First-principles data

1. O vacancy in the vicinity of the a-InGaZn₄O₇/a-HfO₂ interface, site in the amorphous InGaZn₄O₇ film, 2.7 Å off interface 1, bonds to 1 gallium and 3 zinc: HISS (remark: one site in one model; a metastable level in HSE06; the glass itself may hold the carrier; the same calculation in HSE06 missed its lab check) transition level above valence band of amorphous InGaZn4O7 (+1/0) 2.77 eV
2. interstitial O near the interface of amorphous Al2O3 on amorphous InGaZn4O7, 7.0 Å into the amorphous InGaZn4O7 from interface 2, bonded to 1 In + 3 Zn at charge +2, bonded to 1 Ga + 2 In + 1 Zn at charge -2: TASK (remark: one site in one model; a metastable level in HSE06; the glass itself may hold the carrier; the defect moves or rebonds away from this site; the same calculation in HSE06 missed its lab check) transition level above valence band of amorphous InGaZn4O7 (0/-1) 0.56 eV